First-principles data

Calculations on the etch step (*O)2SiF2 + HF(g) → (*O)SiF3 + *OH (HF breaking the Si-O back bond, with a neighbouring group of the surface as the proton's relay; once the site has reacted with 1 HF) on amorphous SiO2 surface bearing 1.4 free OH groups per square nanometer (Si site, starting coordination 2 F (1.58, 1.58 Å) + 2 O (1.59, 1.60 Å), rupture of the 1.60 Å bond, lateral cell area 1.45 nm²) with transition-state theory on HSE06-D3(BJ)//r2SCAN+rVV10 (remark: r2SCAN+rVV10 missed its lab check on barriers; in some methods the barrier is that of a needless saddle; one patch of a glass that a learned potential made; one site of one small amorphous model; other bonds change too; the surface is metastable, as it has a lower form) yield a log₁₀ of the surface reaction rate constant k (s⁻¹) from the adsorbed state at 25 °C of -10.2 and a log₁₀ of the surface reaction rate constant k (s⁻¹) from the adsorbed state at 600 °C of 5.0.